When MoNbTa2Se8 (space group P3m1, #156) is calculated with vdW-DF-cx (remark: doubtful: it includes the strain energy of another functional's geometry), the formation energy is -0.79 eV/atom. When Sn2Au3Co3 (space group R3m, #160) (external pressure of 6 GPa) is calculated with LAK (remark: doubtful), the volume is 17.8 Å³/atom.